DFT results

Crystal & Space group & System & Functional & Result \\
\hline
MgZnO2 & Cm & -1% biaxial strain in the (010) plane & SevenNet-0 (machine-learned potential) & total energy per atom referenced to zero strain 1.289 meV per atom; average of the two in-plane principal stresses (tension taken as positive) -1.657 GPa \\
platinum oxide PtO2 & - & two-dimensional (2D) nanosheet, +0.8% biaxial strain in its plane & MACE-MPA-0+D3(BJ) (machine-learned potential) & total energy per atom referenced to zero strain 1.955 meV per atom; avg. in-plane σ2D (tension > 0) 1.328 N/m \\
YScTaNbO8 & P2, monoclinic & -1.2% uniaxial strain along [001] & PET-OMat-S (machine-learned potential) & total energy per atom referenced to zero strain 1.119 meV per atom; uniaxial normal stress (compression negative) -2.375 GPa \\
Zr4CN3 & Pm-3m, cubic & -1.2% biaxial strain in the (001) plane & PET-MAD-S 1.6 (machine-learned potential) & total energy per atom referenced to zero strain 6.111 meV per atom; average of the two in-plane principal stresses (tension taken as positive) -6.842 GPa \\
titanium tin sulfide TiSnS4 & P-3m1, trigonal & +1.2% biaxial strain in the (0001) plane & PBE+D3(BJ) & total energy per atom referenced to zero strain 2.709 meV per atom; average of the two in-plane principal stresses (tension taken as positive) 1.867 GPa \\
lanthanum yttrium aluminum oxide LaYAl2O6 & P4/mmm, tetragonal & +1.5% biaxial strain in the (001) plane & MACE-MPA-0 (machine-learned potential) & total energy per atom referenced to zero strain 5.442 meV per atom; average of the two in-plane principal stresses (tension taken as positive) 5.363 GPa \\
scandium indium nitride Sc5In3N8 & Pmm2, orthorhombic & +0.8% uniaxial strain along [010] & PET-OMat-S (machine-learned potential) & total energy per atom referenced to zero strain 0.526 meV per atom; uniaxial normal stress (compression negative) 1.736 GPa \\
α-Si3N4 & - & -2.25% biaxial strain in the (0001) plane & MACE-MPA-0 (machine-learned potential) & total energy per atom referenced to zero strain 15.88 meV per atom; average of the two in-plane principal stresses (tension taken as positive) -10.69 GPa \\